Computed values

[r²SCAN + a Boltzmann size-effect model] LuCu2 in Imma, (001) top surface, current in that plane and perpendicular to [100], single crystal with fully diffuse surfaces (remark: not checked against measurements; its bulk resistivity comes from a calculation that missed its lab check): ρ_film (5 nm, 295 K) = 30.2 μΩ cm, ρ_film (10 nm, 295 K) = 26.0 μΩ cm, ρ_film (20 nm, 295 K) = 23.6 μΩ cm
[RPBE + a Boltzmann size-effect model] Au2InLu2 in P4/mbm, monocrystalline with (110) top facet, current flow along [001], zero surface specularity (remark: not checked against measurements; its bulk resistivity comes from a calculation that missed its lab check; the phonons aren't converged; the lattice has imaginary phonons at 295 K in one or more functionals): ρ_film (5 nm, 295 K) = 26.5 μΩ cm, ρ_film (10 nm, 295 K) = 24.8 μΩ cm, ρ_film (20 nm, 295 K) = 24.0 μΩ cm